With PET-OMat-S (machine-learned potential), we obtain for the monoclinic CoNiSi₄(100) surface [C2/m] (18.5 Å slab) a surface energy of 1.30 J/m².
With SevenNet-0 (machine-learned potential), we obtain for the cubic ThB₁₂(001) surface [Fm3̄m] (7.6 Å slab) a surface energy of 1.94 J/m².
Calculations on the monoclinic NiCuSe₂S₂(110) surface [P2/m] (8.7 Å slab) with PBEsol yield a surface energy of 0.30 J/m².
Calculations on the (100) surface of Au9HgSn2 [C2] (4.4 Å film) with PBE yield a surface energy of 0.61 J/m².
Calculations on the trigonal HfTi₂N₃(101̄0) surface [P3̄m1] (5.3 Å slab) with SevenNet-l3i5 (machine-learned potential) yield a surface energy of 2.45 J/m².
Calculations on the tetragonal RuCuAl₄(101) surface [P4/mmm] (10.0 Å slab) with PET-OMAD-S (machine-learned potential) yield a surface energy of 1.23 J/m².
With SevenNet-l3i5 (machine-learned potential), we obtain for the (11-20) surface of MgZn3O4 [P3m1] (6.4 Å film) a surface energy of 0.99 J/m².
Calculations on the C54 TiSi₂(001) surface (6.4 Å slab) with PET-MAD-S 1.6 (machine-learned potential) yield a surface energy of 1.97 J/m².
Calculations on the (100) surface of Ga4AlN5 [I-4] (14.1 Å film) with PBE (remark: doubtful: it includes the strain energy of another functional's geometry) yield a surface energy of 3.31 J/m².
With PBEsol, we obtain for the hexagonal close-packed Y(0001) surface (8.4 Å slab) a surface energy of 1.09 J/m².
Calculations on the (10-10) surface of NiAg [R-3m] (5.4 Å film) with PBEsol yield a surface energy of 1.51 J/m².
With PET-MAD-S 1.6 (machine-learned potential), we obtain for the tetragonal In₅AsSb₄(100) surface [I4̄m2] (9.3 Å slab) a surface energy of 0.47 J/m².